DFT results

1. disordered RuO2 on Ru(0001) with an OH density of 3.8 nm⁻² (ruthenium native-oxide model), H2O adsorbed on a full inhibitor layer of acetic acid (bound by AcOH + OH* → C2H3O2* + H2O; 3.8 per nm²), 1.57 nm² periodic slab model: r²SCAN+rVV10 (remark: one patch of a glass that a learned potential made) shortest O–Ru distance between the molecule and the surface (O in the molecule, Ru in the surface) 2.10 Å, shortest H–O distance between the molecule and the surface (H in the molecule, O in the surface) 1.63 Å, maximum O-H bond elongation upon adsorption 4 %, net molecular charge in the adsorbed state (Bader partitioning) 0.13 e
2. bare Ru(10-10), MoO2Cl2 adsorbed on a full inhibitor layer of (dimethylamino)trimethylsilane (bound by SiMe3(NMe2) → SiC5H14N* + ½ H2; 2.2 per nm²), less one molecule per cell,, 0.92 nm² cell: r²SCAN+rVV10 (remark: r2SCAN+rVV10's magnetism here may be an artefact) shortest O–Ru distance between the molecule and the surface (O in the molecule, Ru in the surface) 1.97 Å, shortest Mo–Ru distance between the molecule and the surface (Mo in the molecule, Ru in the surface) 2.53 Å, h(Mo) of the precursor above the uppermost heavy atom of the unperturbed layer -2.9 Å, net molecular charge in the adsorbed state (Bader partitioning) -1.07 e